{"compound": "orthorhombic Y4AgTe", "space_group": "No. 62", "method": "r2SCAN+rVV10", "compression modulus [GPa]": 61}